First-principles data

Q: What does r²SCAN+rVV10 give for melt-quenched amorphous silicon aluminum oxynitride (Al/(Si+Al) = 0.1, N/(N+O) = 0.9) (remark: a learned potential made the glass; this method failed its lab check; its conductivities tend to be low)?
A: The κ at room temperature in the Allen-Feldman model is 1.41 W/(m K) and the Dth at room temperature is 0.679 mm²/s.

Q: What does r²SCAN+rVV10 give for melt-quenched amorphous Ta0.52Ti0.21Nb0.07Te0.2O2.295 (remark: a learned potential made the glass; this method failed its lab check; its conductivities tend to be low)?
A: The κ at room temperature in the Allen-Feldman model is 0.687 W/(m K) and the Dth at room temperature is 0.305 mm²/s.

Task: estimate the r²SCAN+rVV10 result for amorphous Hf50Y33Zr17 oxynitride with 22% N (remark: a learned potential made the glass; this method failed its lab check; its conductivities tend to be low).
Answer: κ at room temperature in the Allen-Feldman model 0.847 W/(m K) and Dth at room temperature 0.347 mm²/s

Q: What does r²SCAN+rVV10 give for amorphous In91Mg9 oxide (remark: a learned potential made the glass; this method failed its lab check; its conductivities tend to be low)?
A: The κ at room temperature in the Allen-Feldman model is 0.805 W/(m K) and the Dth at room temperature is 0.320 mm²/s.

Q: What does r²SCAN+rVV10 give for melt-quenched amorphous Si0.61Ti0.3Nb0.09O2.045 (remark: a learned potential made the glass; this method failed its lab check; its conductivities tend to be low)?
A: The κ at room temperature in the Allen-Feldman model is 0.828 W/(m K) and the Dth at room temperature is 0.454 mm²/s.

Task: estimate the r²SCAN+rVV10 result for melt-quenched amorphous In0.93Zn0.07Ox (remark: a learned potential made the glass; this method failed its lab check; its conductivities tend to be low).
Answer: κ at room temperature in the Allen-Feldman model 0.805 W/(m K) and Dth at room temperature 0.325 mm²/s

Task: estimate the r²SCAN+rVV10 result for melt-quenched amorphous Zn0.32Al0.31In0.28Sn0.09O1.385 (remark: a learned potential made the glass; this method failed its lab check; its conductivities tend to be low).
Answer: κ at room temperature in the Allen-Feldman model 0.744 W/(m K) and Dth at room temperature 0.300 mm²/s

Task: estimate the r²SCAN+rVV10 result for amorphous Zr60Ta23Ge17 oxide (remark: a learned potential made the glass; this method failed its lab check; its conductivities tend to be low).
Answer: κ at room temperature in the Allen-Feldman model 0.867 W/(m K) and Dth at room temperature 0.362 mm²/s

Q: What does r²SCAN+rVV10 give for amorphous Zr91La9 oxide (remark: a learned potential made the glass; this method failed its lab check; its conductivities tend to be low)?
A: The κ at room temperature in the Allen-Feldman model is 1.02 W/(m K) and the Dth at room temperature is 0.405 mm²/s.

Task: estimate the r²SCAN+rVV10 result for amorphous SiTe (remark: a learned potential made the glass; this method failed its lab check; its conductivities tend to be low).
Answer: κ at room temperature in the Allen-Feldman model 0.145 W/(m K) and Dth at room temperature 0.124 mm²/s

Q: What does r²SCAN+rVV10 give for melt-quenched amorphous Si0.56Ge0.24Al0.2O1.9 (remark: a learned potential made the glass; this method failed its lab check; its conductivities tend to be low)?
A: The κ at room temperature in the Allen-Feldman model is 0.726 W/(m K) and the Dth at room temperature is 0.409 mm²/s.

Q: What does r²SCAN+rVV10 give for melt-quenched amorphous aluminum silicon hafnium lanthanum oxynitride (Si/(Al+Si+Hf+La) = 0.14, Hf/(Al+Si+Hf+La) = 0.09, La/(Al+Si+Hf+La) = 0.07, N/(N+O) = 0.16) (remark: a learned potential made the glass; this method failed its lab check; its conductivities tend to be low)?
A: The κ at room temperature in the Allen-Feldman model is 1.10 W/(m K) and the Dth at room temperature is 0.474 mm²/s.

Task: estimate the r²SCAN+rVV10 result for melt-quenched amorphous Hf0.55Si0.26Al0.19O1.905 (remark: a learned potential made the glass; this method failed its lab check; its conductivities tend to be low).
Answer: κ at room temperature in the Allen-Feldman model 0.713 W/(m K) and Dth at room temperature 0.312 mm²/s

Task: estimate the r²SCAN+rVV10 result for melt-quenched amorphous Si0.37Sb0.2Te0.43 (remark: a learned potential made the glass; this method failed its lab check; its conductivities tend to be low).
Answer: κ at room temperature in the Allen-Feldman model 0.128 W/(m K) and Dth at room temperature 0.109 mm²/s

Q: What does r²SCAN+rVV10 give for melt-quenched amorphous Sn0.64Ga0.2Si0.16O1.9 (remark: a learned potential made the glass; this method failed its lab check; its conductivities tend to be low)?
A: The κ at room temperature in the Allen-Feldman model is 0.735 W/(m K) and the Dth at room temperature is 0.313 mm²/s.

Q: What does r²SCAN+rVV10 give for amorphous Si87Al13 oxynitride with 22% N (remark: a learned potential made the glass; this method failed its lab check; its conductivities tend to be low)?
A: The κ at room temperature in the Allen-Feldman model is 0.997 W/(m K) and the Dth at room temperature is 0.543 mm²/s.

Task: estimate the r²SCAN+rVV10 result for melt-quenched amorphous Zn0.68In0.32O1.16 (remark: a learned potential made the glass; this method failed its lab check; its conductivities tend to be low).
Answer: κ at room temperature in the Allen-Feldman model 0.791 W/(m K) and Dth at room temperature 0.297 mm²/s

Task: estimate the r²SCAN+rVV10 result for melt-quenched amorphous In0.81Ge0.19O1.59 (remark: a learned potential made the glass; this method failed its lab check; its conductivities tend to be low).
Answer: κ at room temperature in the Allen-Feldman model 0.762 W/(m K) and Dth at room temperature 0.306 mm²/s

Task: estimate the r²SCAN+rVV10 result for melt-quenched amorphous La0.52Al0.48O1.5 (remark: a learned potential made the glass; this method failed its lab check; its conductivities tend to be low).
Answer: κ at room temperature in the Allen-Feldman model 0.778 W/(m K) and Dth at room temperature 0.361 mm²/s

Task: estimate the r²SCAN+rVV10 result for amorphous Si88Zr12 oxynitride with 72% N (remark: a learned potential made the glass; this method failed its lab check; its conductivities tend to be low).
Answer: κ at room temperature in the Allen-Feldman model 1.10 W/(m K) and Dth at room temperature 0.536 mm²/s

Task: estimate the r²SCAN+rVV10 result for amorphous Si58Al42 oxynitride with 18% N (remark: a learned potential made the glass; this method failed its lab check; its conductivities tend to be low).
Answer: κ at room temperature in the Allen-Feldman model 1.11 W/(m K) and Dth at room temperature 0.542 mm²/s

Q: What does r²SCAN+rVV10 give for melt-quenched amorphous Si0.71O0.1H0.19 (mass density 2.207 g cm⁻³) (remark: a learned potential made the glass; this method failed its lab check; its conductivities tend to be low)?
A: The κ at room temperature in the Allen-Feldman model is 0.601 W/(m K) and the Dth at room temperature is 0.344 mm²/s.

Task: estimate the r²SCAN+rVV10 result for amorphous Si45C23H21N11 at 2.408 g/cm³ (remark: a learned potential made the glass; this method failed its lab check; its conductivities tend to be low).
Answer: κ at room temperature in the Allen-Feldman model 0.898 W/(m K) and Dth at room temperature 0.468 mm²/s

Task: estimate the r²SCAN+rVV10 result for melt-quenched amorphous Zn0.66Si0.22Ga0.12O1.28 (remark: a learned potential made the glass; this method failed its lab check; its conductivities tend to be low).
Answer: κ at room temperature in the Allen-Feldman model 0.683 W/(m K) and Dth at room temperature 0.277 mm²/s